First-principles data

EV93 run on O₄SnSr₂ (P4₂/ncm), molybdenum-on-tin substitution (MoSn), substituted fraction x = 1/4 (remark: doubtful: differences from other cells or methods may come from unequal k-meshes, smearings or other settings) finished: largest single-site spin moment (m_max) = 1.624 μB